According to HSE06 (partly with r2SCAN force constants) + T-matrix and Boltzmann transport, Be at the Si position in β-carborundum (charge state -1, 1 unpaired electron, free-carrier scattering neglected, defect concentration 1 × 10²⁰ cm⁻³) (remark: the same calculation in r2SCAN missed its lab check on dopants that give free carriers; the defect's scattering is probably a little low; leaves out scattering by the defect's spin or reorientation; from a small supercell, whose images affect the defect strongly) has a mean phonon-defect scattering rate (2 THz) of 0.23 ns⁻¹, a mean phonon-defect scattering rate (3 THz) of 1.2 ns⁻¹, a mean phonon-defect scattering rate (4 THz) of 4.0 ns⁻¹, a mean phonon-defect scattering rate (6 THz) of 23 ns⁻¹, a mean phonon-defect scattering rate (8 THz) of 65 ns⁻¹ and a mean phonon-defect scattering rate (12 THz) of 100 ns⁻¹.